Calculated properties

one H sitting in an O vacancy of amorphous In-Sn oxide having In:Sn = 1:1, Fermi energy set to the CBM, with respect to ½O2 and ½H2 / HISS (remark: a learned potential made the glass; not checked against measurements; some of its traps are shallow in r2SCAN, and may ionise in a larger cell; at some sites another trap is over 1 eV lower) / standard deviation of the formation energy over sites, charge state -1: 0.88 eV
interstitial H in a non-crystalline In-Si-Zn mixed oxide (In:Si:Zn = 3:1:2 by moles of metal), Fermi level at the conduction band edge, relative to ½H2 / HSE (remark: a learned potential made the glass; not checked against measurements; some of its traps are shallow in r2SCAN, and may ionise in a larger cell) / standard deviation of the formation energy over sites, charge state -1: 0.46 eV
H at an interstitial site in amorphous Sn-Zn oxide (Sn:Zn = 1:2 at. ratio), Fermi level at the conduction band edge, relative to ½H2 / HSE (remark: a learned potential made the glass; not checked against measurements; some of its traps are shallow in r2SCAN, and may ionise in a larger cell) / standard deviation of the formation energy over sites, charge state -1: 0.45 eV / σ(E_form) over sites (q = -1, hydride only at q = -1): 0.40 eV
O interstitial in low-density amorphous InGaZnO4 (5.24 g/cm³), Fermi level at the conduction band edge, relative to ½O2 / HSE06 (relaxed in HSE06) (remark: a learned potential made the glass; not checked against measurements, and a related check on crystals missed) / standard deviation of the formation energy over sites, charge state -1: 0.36 eV
missing oxygen atom in amorphous Ga-Sn-Zn oxide with Ga, Sn and Zn in the atomic ratio 1:2:4, Fermi level at the conduction band edge, relative to ½O2 / HISS (remark: a learned potential made the glass; not checked against measurements; some of its traps are shallow in r2SCAN, and may ionise in a larger cell) / standard deviation of the formation energy over sites, charge state 0: 0.74 eV
interstitial H in amorphous SnO2, Fermi level at the conduction band minimum, against ½H2 / r²SCAN (remark: a learned potential made the glass; not checked against measurements) / standard deviation of the formation energy over sites, charge state +1: 0.28 eV / σ(E_form) over sites (q = -1, hydride only at q = -1): 0.59 eV
one H sitting in an O vacancy of amorphous In-Si oxide having In:Si = 5:1, Fermi energy set to the CBM, with respect to ½O2 and ½H2 / HSE (remark: a learned potential made the glass; not checked against measurements; some of its traps are shallow in r2SCAN, and may ionise in a larger cell; at some sites another trap is over 1 eV lower) / standard deviation of the formation energy over sites, charge state -1: 0.71 eV